DFT results

α-cristobalite SiO2(101) with 4.9 single silanols per nm², C atom (in C4H11NSi; bonded to 3 H and N) of the adsorbed product of the step O-SiMe2(NMe2)* + H → O-SiMe2(NMeCH2)* + H2 (earlier: SiMe2(NMe2)2 binds at O-H and loses NMe2 as HNMe2), coverage 0.61 per nm²
functional: HSE06 ΔSCF on r2SCAN+rVV10 geometries
remark: its lab check passed, but had no case like this; the product may have lower forms
C 1s XPS peak position on a binding-energy scale zeroed at the adsorbate-free surface's vacuum level and calibrated with one measured line: 291.28 eV

hydroxylated monoclinic HfO2(-111), with 2.3 terminal OH and 2.3 bridging OH per nm², C atom (in C2H6HfN; bonded to 3 H and N; one of 2 alike) of the adsorbed product of the step O-H* + (O)2Hf(NMe2)2* → (O)3Hf(NMe2)* + HNMe2 (earlier: Hf(NMe2)4 binds at O-H and loses NMe2 as HNMe2, then the grafted group loses NMe2 as HNMe2 to another O-H), coverage 0.76 per nm²
functional: HSE06 ΔSCF on r2SCAN+rVV10 geometries
remark: its lab check passed, but had no case like this; the product may have lower forms
C 1s XPS peak position on a binding-energy scale zeroed at the adsorbate-free surface's vacuum level and calibrated with one measured line: 290.50 eV

adsorbate-free Ru (0001) facet, C atom (in C6H5S; bonded to H and 2 C, and to Ru of the surface; C-C 1.44 Å, C-surface Ru 2.18 Å; one of 2 alike) of reacted PhSH (split into C6H5S (on Ru) and H (on Ru)), coverage 0.99 per nm²
functional: RPBE ΔSCF on r2SCAN+rVV10 geometries
remark: its lab check passed, but had no case like this; other products may be lower
C 1s XPS peak position on a Fermi-referenced binding-energy scale calibrated with one measured line: 284.20 eV

(0001) surface of β-Si3N4 with NH2 and NH coverages of 6.0 and 6.0 nm⁻², C atom (bonded to 3 H and N; one of 6 alike) of intact adsorbed Al(NMe2)3, coverage 0.67 per nm²
functional: PBEsol ΔSCF on r2SCAN+rVV10 geometries
remark: its lab check passed, but had no case like this
C 1s XPS peak position on a binding-energy scale zeroed at the adsorbate-free surface's vacuum level and calibrated with one measured line: 288.97 eV

adsorbate-free Mo (110) facet, C atom (bonded to 3 H and Pt, and to 2 Mo of the surface) of intact adsorbed Pt(MeCp)Me3, coverage 0.89 per nm²
functional: PBEsol ΔSCF on r2SCAN+rVV10 geometries
remark: its lab check passed, but had no case like this; partly dissociated, with a bond stretched by over 18%
C 1s XPS peak position on a Fermi-referenced binding-energy scale calibrated with one measured line: 284.05 eV

bare Cu(111), C atom (bonded to 3 H and C) of intact adsorbed EtCOOH, coverage 1.14 per nm²
functional: RPBE ΔSCF on r2SCAN+rVV10 geometries
remark: its lab check passed, but had no case like this; the hole is probably overscreened in this small cell; a charge-transfer final state, so the main line may lie higher
C 1s XPS peak position on a Fermi-referenced binding-energy scale calibrated with one measured line: 285.91 eV

clean α-Al2O3(0001), C atom (bonded to 2 C and F; one of 2 alike) of intact adsorbed hexafluorobutadiene, coverage 0.73 per nm²
functional: r2SCAN ΔSCF on r2SCAN+rVV10 geometries
remark: its lab check passed, but had no case like this
C 1s XPS peak position on a binding-energy scale zeroed at the adsorbate-free surface's vacuum level and calibrated with one measured line: 292.13 eV